Calculated properties

| Formula | Space group | Method | Computed energy band gap [eV] | lab value |
|---|---|---|---|---|
| AgBiS2 | R-3m | r2SCAN+rVV10 | 0.73 | AgBiS2 (cubic distorted rocksalt, Fm-3m): optical gap 0.9 eV (bulk) |
| Ba2CuAlS4 | #82 | HSE06 | 2.67 | - |